{"formula": "clean (100) surface of silicon with buckled dimers in a p(2×2) arrangement", "case": "recoil ejection of Si from the surface, kick 50° from the outward normal at a random open azimuth to the Si atom, which has 3 Si-Si bonds to the surface and is outermost, 1.18 nm² cell at 0 K", "xc": "r2SCAN molecular dynamics", "remark": "this method missed its lab check on differences between elements' cohesive energies; from the kinematics of one elastic head-on hit from behind, so not a sputtering threshold", "He ion energy required to give the threshold recoil in a head-on elastic collision [eV]": 32.2, "Ne ion energy required to give the threshold recoil in a head-on elastic collision [eV]": 14.5, "Ar ion energy required to give the threshold recoil in a head-on elastic collision [eV]": 14.5, "Kr ion energy required to give the threshold recoil in a head-on elastic collision [eV]": 18.7, "Xe ion energy required to give the threshold recoil in a head-on elastic collision [eV]": 24.2, "threshold electron energy for knock-on ejection [keV]": 156}
{"formula": "wurtzite aluminum nitride", "case": "Mn at the Al position (Mn_Al), defect conc. 1E20/cm3, q = -1, 5 unpaired e⁻, directional avg., excl. free-carrier scattering", "xc": "PBEsol (partly with r2SCAN force constants) + T-matrix and Boltzmann transport", "remark": "the same calculation in r2SCAN missed its lab check on dopants that give free carriers; the defect's scattering is probably a little low; leaves out scattering by the defect's spin or reorientation", "lattice contribution to the thermal conductivity at 200 K [W/mK]": 235, "lattice contribution to the thermal conductivity at 400 K [W/mK]": 118, "lattice contribution to the thermal conductivity at 600 K [W/mK]": 81.8}
{"formula": "amorphous In2O3", "case": "O atom (neighbours In at 2.16 Å (which has 5 O), In at 2.16 Å (5 O), In at 2.23 Å (5 O), In at 2.28 Å (5 O); 2.29 Å from the defect) at an O vacancy (charge +2; the missing O was bonded to 4 In; nearest metals In at 2.2 Å, In at 2.4 Å, In at 2.4 Å, In at 2.7 Å and In at 4.0 Å), broadening of 1 eV, energy axis shifted so the ZnO peak matches experiment", "xc": "r2SCAN with a full core hole", "remark": "not checked against measurements; a learned potential made the glass", "peak absorption cross section at the oxygen K edge (1st peak out of 2) [Mb]": 1.24, "oxygen K-edge photoabsorption cross section at peak 2 of 2 [Mb]": 0.71}
{"formula": "reaction Ir(C2H4)* → Ir* + C2H4* on Ir(111) precovered with 3.9 CO per nm²", "case": "slab cell with a surface area of 1.03 nm²", "xc": "harmonic transition-state theory on RPBE//rev-vdW-DF2", "remark": "DFT didn't follow the whole path", "lg(k_fwd/s⁻¹) at 200 °C": -6.5, "lg(k_fwd/s⁻¹) at 300 °C": -3.3, "lg(k_fwd/s⁻¹) at 400 °C": -1.0, "log10 k_b (s⁻¹ per site, unit coverages) at 300 °C": 11.1}
{"formula": "β-silicon nitride", "case": "Au at the Si position (Au_Si), charge -2, spin 1/2, about C1 symmetry, nucleus: Si with 4 N at 1.67 to 1.75 Å, 3.14 Å from the atom with the most spin", "xc": "DD-PBE0 on HSE06 geometries", "spin density integrated over the atom's Voronoi cell [electrons]": 0.012}
{"formula": "alpha-Al2O3", "sg": "R-3c", "case": "Zn on Al's site next to interstitial H, charge 0, C1 symmetry", "xc": "HSE06 at r2SCAN's lattice", "H–O bond length at the defect [Å]": 0.987, "H···O distance from the defect H atom to the nearest acceptor it points toward [Å]": 1.746}
{"formula": "CaSi2 (calcium disilicide)", "sg": "R-3m", "case": "hop of a host Ca atom into an adjacent Ca vacancy, 3.87 Å hop along (0, 1, 0) in fractional coordinates", "xc": "RPBE + a wind-force scattering model", "remark": "the same calculation in r2SCAN missed its lab check; the scattering model may not suit this case; may be far off, as the crystal has few carriers", "K (= Z*_w·ρ, j ∥ jump direction, negative along the electron flow) [micro-ohm cm]": 46}
{"formula": "amorphous silicon oxycarbide with 9% C and no H (modelled as Si42C10O64)", "case": "reaction Si-O + HCl → Si-Cl + H-O of one molecule with one Si-O bond, at one 1.7 Å bond picked for a low transition state, with the attacked Si bonded to 3 O and 1 C, and the leaving O to 2 Si at an angle of 125° to the bond", "xc": "r2SCAN on r2SCAN+rVV10 geometries", "remark": "barely checked against measurements; the glass is a bond-switching model; probably about 0.2 eV too low, to judge by coupled cluster on molecules", "E_TS (vs. free gas + empty glass) [eV]": 0.57, "transition-state energy above the molecule's lowest state beside the bond [eV]": 0.80}
{"formula": "low-density amorphous InGaZnO4 (5.24 g/cm³)", "case": "O atom (bonded to 2 In, 1 Ga and 1 Zn; 2.96 Å from the defect) at an O vacancy holding one H (charge -1; as H on metal; the missing O was bonded to 2 Ga and 1 Zn; nearest metals Zn at 1.5 Å, Ga at 1.7 Å, Ga at 2.1 Å, In at 3.3 Å and In at 3.8 Å)", "xc": "LAK on r2SCAN geometries", "remark": "such values missed their lab check; a learned potential made the glass; metals trap two of the electrons, and in HSE06 such forms are almost never as stable as charge +1", "oxygen-17 quadrupolar coupling C_Q [MHz]": 1.61}
{"formula": "AlMe3 adsorbed on GaAs(100)-(2×2), ending in As dimers with one H each", "case": "molecularly adsorbed at 0.78 per nm²", "xc": "rev-vdW-DF2//r2SCAN+rVV10", "remark": "not checked against measurements", "adsorption energy referenced to half a gas-phase Al2Me6 dimer [eV]": -0.32}
{"formula": "TiSi", "sg": "Pnma", "case": "jump of one host Si atom into a neighboring Si vacancy, 2.39 Å jump with fractional vector -0.09, 0.5, 0.29", "xc": "RPBE", "remark": "not checked against measurements", "migration barrier [eV]": 0.67}
{"formula": "amorphous HfO2 with 6.7 OH/nm²", "case": "reaction O-H* + Hf(NMe2)4 → O-Hf(NMe2)3* + HNMe2 (Hf(NMe2)4 = tetrakis(dimethylamido)hafnium) at a full inhibitor layer of trimethoxy(propyl)silane (bound by Si(nPr)(OMe)3 + H* → SiC5H13O2* + CH4O; 2.5 per nm²), 1.19 nm² surface unit cell, gas-phase pressure of 10 Pa", "xc": "transition-state theory on rev-vdW-DF2//r2SCAN+rVV10", "remark": "not checked against measurements; an unconfirmed saddle; one patch of a glass that a learned potential made; with estimated vibrations", "log10 of the net rate per site in s⁻¹ at 150 °C, for this reaction in the absence of competing ones": -32.4, "log10 of the net rate per site in s⁻¹ at 250 °C, for this reaction in the absence of competing ones": -27.2, "log10 of the net rate per site in s⁻¹ at 350 °C, for this reaction in the absence of competing ones": -23.7}
{"formula": "gaseous Pt(dmap)2", "case": "dmap: 1-dimethylamino-2-propoxo", "xc": "ωB97M-V//PBE0-D3(BJ)", "ground-spin-state multiplicity": 1}
{"formula": "ordered Hf0.5Zr0.5O2", "sg": "Pc", "case": "Ti at the Hf position (Ti_Hf), polar orthorhombic phase, Hf and Zr in alternate (001) planes, charge 0, atom: O with 1 Hf at 2.08 Å, 2 Zr at 2.09 to 2.21 Å and 1 Ti at 2.41 Å, 2.4 Å from the defect", "xc": "PBEsol ΔSCF on r2SCAN geometries", "remark": "such values missed their lab check", "O 1s BE shift referenced to the same crystallographic site in the pristine host [eV]": -0.32, "O 1s BE shift referenced to the mean over O sites in the pristine host [eV]": -0.09}
{"formula": "SiO2(101) surface (α-cristobalite) bearing 4.9 OH/nm² as single silanols", "case": "reaction O-SiH2I* + H2O → O-SiH2(OH)* + HI (co-reactant's ligand exchange; following O-H* + SiH2I2 → O-SiH2I* + HI; the grafted Si is bonded to one O of the surface), in-plane supercell area 1.63 nm²", "xc": "ωB97M-V//r2SCAN+rVV10 with a CCSD(T) cluster correction", "remark": "r2SCAN+rVV10 missed its lab check on barriers; the saddle covers only part of the step", "activation energy with respect to the adsorbed reactant [eV]": 0.68, "E_TS − E(separated reactants) [eV]": 0.02, "reverse reaction barrier measured from an intermediate [eV]": 0.70}
{"formula": "wurtzite AlN with Ca on 8.33% of the cation sites and Ti on 8.33% of the cation sites", "case": "(0001) film at +2% biaxial strain, one quasi-random Al40Ca4Ti4N48 cell, single domain", "xc": "r²SCAN", "remark": "not checked against measurements", "e33 piezoelectric coefficient [C m⁻²]": 2.11, "e31 piezoelectric coefficient [C m⁻²]": -0.42, "e15 piezoelectric coefficient [C m⁻²]": -0.17, "effective piezoelectric stress coefficient e31,f of a clamped film [C m⁻²]": -1.36}